compound & symmetry & theory & g(E$_F$) [per eV per atom] \\
\hline
CuSrZn$_{11}$ & C2/m & r²SCAN & 0.31 \\